crystal; space group; functional; remark; energy relative to the P-62m structure [meV/atom]
Au1 Sc1 Sn1; P-6m2; HSEsol; doubtful: it includes the strain energy of another functional's geometry; 9.78